DFT results

| Formula | Symmetry | System | Method | Remark | Result |
|---|---|---|---|---|---|
| nickel monoaluminide | #221 | Oᵢ center, O adjacent to 2 Al and 2 Ni, the most stable position when ZPE is not included | r2SCAN meta-GGA | - | shortest O-Al distance 1.77 Å; shortest O-Ni distance 1.92 Å; distance of O from the nearest ideal Ni site 1.60 Å |
| interstitial O at the (211) twin boundary in θ-CuAl2 | - | 1.36 solutes per nm² of boundary | r2SCAN meta-GGA | may include another fault beside the boundary | shortest O-Al distance 1.85 Å; expansion normal to the boundary, relative to the clean one 0.04 Å |
| aluminium | #225 | interstitial O paired with F sitting off-centre in the Al vacancy, pair at 2.67 Å in a cell of 108 lattice sites, no bridging host atoms, 3 Al in the first shell of F, 3 in that of O | r2SCAN meta-GGA | - | shortest O-Al distance 1.80 Å |